Simulation summary

Intact adsorbed ScCp3 on OH-terminated α-cristobalite SiO2(101) bearing 4.9 single Si–OH groups per square nanometer (surface coverage 0.61 nm⁻²) was studied in r2SCAN on r2SCAN+rVV10 geometries (remark: partly dissociated, with a bond stretched by over 18%), where its E_vac(with adsorbate) − E_vac(without adsorbate) equals 0.01 eV. gaseous Ga(SH)3⁺ (doublet, cation of: tris(sulfanyl)gallium) was studied in ωB97X-D3(BJ), where its ZPE equals 0.789 eV, its lowest normal-mode frequency (harmonic) equals 88 cm⁻¹ and its largest harmonic wavenumber equals 2724 cm⁻¹. the reaction CH3N(CH2)CH2* + O* → CH3N(CH)CH2* + OH* on Mo(110) was studied in rev-vdW-DF2, where its length of the breaking C-H bond in the transition state equals 1.53 Å, its H···O distance in the TS geometry (bond making) equals 1.22 Å, its absolute value of the transition-state imaginary frequency, frozen slab equals 1402 cm⁻¹, its net atomic Bader charges summed over the adsorbate in the transition state equals -1.73 e and its E_ZPE(TS) − E_ZPE(IS) equals -0.13 eV. Within rev-vdW-DF2//r2SCAN+rVV10, the etch step *IrF5 + *F → IrF6(g) (the Ir is an adatom, and takes F from the terrace) on Ir(111) with 3.9×10¹⁴ F/cm² on its terrace (A = 1.02 nm² per surface cell) (remark: not checked against measurements; the open-shell product is less sure) is found to have a ΔE_rxn including desorption of the products of 2.51 eV and an E_des of the product from its lowest-energy adsorbed state found of 2.17 eV.